Simulation summary

alpha-LiAlO2 (space group R-3m) by HSE06 hybrid DFT → high-frequency dielectric constant 2.90, index of refraction (n) 1.70, birefringence magnitude 0.051, below-gap reflectance 0.068, electronic polarizability 2.96 Å³ per formula unit [measured: LiAlO2 (phase not stated): refractive index 1.6223 (at 589 nm, middle principal value)]
BaAg$_2$SnSe$_2$S$_2$ (space group C2, monoclinic) by r²SCAN and r²SCAN+rVV10 → high-frequency dielectric constant 6.66, ionic dielectric constant 5.50, index of refraction (n) 2.58, birefringence magnitude 0.265, below-gap reflectance 0.195, electronic polarizability 32.7 Å³ per formula unit
Ti(SO$_4$)$_2$ (titanium(IV) sulphate) (space group R3, rhombohedral) by r2SCAN meta-GGA → high-frequency dielectric constant 3.47, ionic dielectric constant 11.8, index of refraction (n) 1.86, birefringence magnitude 0.019, below-gap reflectance 0.091, electronic polarizability 15.9 Å³ per formula unit
B2 muriate of potash (space group Pm$\bar{3}$m, cubic) by r²SCAN and r²SCAN+rVV10 → high-frequency dielectric constant 2.53, ionic dielectric constant 4.02, index of refraction (n) 1.59, birefringence magnitude 0.000, below-gap reflectance 0.052, electronic polarizability 4.19 Å³ per formula unit [measured: KCl (NaCl type, Fm-3m): electronic permittivity 2.13; KCl (sylvite): refractive index 1.49 (infrared window)]
Cd$_2$Sn$_2$SbP$_3$ (space group C2, monoclinic) by r²SCAN and r²SCAN+rVV10 → high-frequency dielectric constant 12.5, ionic dielectric constant 2.66, index of refraction (n) 3.53, birefringence magnitude 0.143, below-gap reflectance 0.312, electronic polarizability 41.3 Å³ per formula unit
AgCd$_2$InS$_4$ (space group Cm, monoclinic) by HSE06 hybrid DFT → high-frequency dielectric constant 5.52, index of refraction (n) 2.35, birefringence magnitude 0.019, below-gap reflectance 0.162, electronic polarizability 28.3 Å³ per formula unit
moganite (silicon(IV) oxide) by r2SCAN meta-GGA → high-frequency dielectric constant 2.37, ionic dielectric constant 2.03, index of refraction (n) 1.54, birefringence magnitude 0.012, below-gap reflectance 0.045, electronic polarizability 2.85 Å³ per formula unit [measured: SiO2 (amorphous): electronic permittivity 2.13 (293 K, square of refractive index), refractive index 1.458 (fibre core); SiO2 (quartz (amethyst), P3121): size of the birefringence 0.009 (single crystal)]
BiAlO$_3$ (space group Pmc2$_1$, orthorhombic) by HSE06 hybrid DFT → high-frequency dielectric constant 4.87, index of refraction (n) 2.21, birefringence magnitude 0.182, below-gap reflectance 0.142, electronic polarizability 7.87 Å³ per formula unit
alpha-calcium tetrahydroborate (space group Fddd, orthorhombic) by HSE06 hybrid DFT → high-frequency dielectric constant 2.59, index of refraction (n) 1.61, birefringence magnitude 0.037, below-gap reflectance 0.055, electronic polarizability 8.63 Å³ per formula unit
Bi$_{12}$FeO$_{20}$ (space group I222, orthorhombic) by r²SCAN+U and HSE06 → high-frequency dielectric constant 5.64, ionic dielectric constant 44.0, index of refraction (n) 2.37, birefringence magnitude 0.045, below-gap reflectance 0.166, electronic polarizability 77.0 Å³ per formula unit
alpha-ZrI2 (space group P21/m) by r²SCAN and r²SCAN+rVV10 → high-frequency dielectric constant 13.5, ionic dielectric constant 0.91, index of refraction (n) 3.67, birefringence magnitude 2.786, below-gap reflectance 0.327, electronic polarizability 18.6 Å³ per formula unit
β-NaCaAlF$_6$ by r2SCAN meta-GGA → high-frequency dielectric constant 1.91, ionic dielectric constant 3.93, index of refraction (n) 1.38, birefringence magnitude 0.001, below-gap reflectance 0.026, electronic polarizability 6.45 Å³ per formula unit